crystal, symmetry, case, theory, E(ε) − E(0) [meV/atom], average in-plane stress (σxx + σyy)/2 (tensile > 0) [GPa]
RbCd₄P₂As, R3̄m, (0001)-plane biaxial strain: +1%, DFT-LDA, 1.482, 1.075